Calculated properties

Task: estimate the GGA-PBEsol result for Li₄AlTaO₆ (Amm2, No. 38).
Answer: volume per atom 10.5 Å³ per atom

Q: What does GLLB-SC give for Zn₂SO (Cm, No. 8) (+3% shear strain between [001] and [100]) (remark: doubtful)?
A: The directionally averaged hole effective mass (harmonic mean) is 0.631 m₀.

Task: estimate the GGA-PBE result for ordered In₀.₅Al₀.₅N (P3m1, No. 156).
Answer: volume per atom 13.3 Å³ per atom

Task: estimate the GGA-PBE result for cubic perovskite CaNbO₃ (Pm3̄m, No. 221).
Answer: E_form -2.73 eV atom⁻¹

Q: What does PET-OMat-S (machine-learned potential) give for CaGa₂ (P6₃/mmc, No. 194)?
A: The lowest optical-branch frequency at the BZ center (negative for an imaginary mode) is 103.0 cm⁻¹.

Task: estimate the GFN1-xTB (tight binding) result for ordered WSe₀.₂₅S₁.₇₅ (Cm, No. 8) (-3.6% biaxial strain in the (100) plane, other dimensions held) (remark: doubtful).
Answer: electron effective mass 0.55 m₀

Q: What does PBE+D3(BJ) give for ordered Hf₀.₅Ti₀.₅Cl₃ (P312, No. 149) (at 3 GPa)?
A: The magnetization M is 0.25 μ_B/atom.

Task: estimate the r²SCAN+rVV10 result for HfTi₂VO₈ (Imm2, No. 44).
Answer: largest on-site spin moment 0.989 μ_B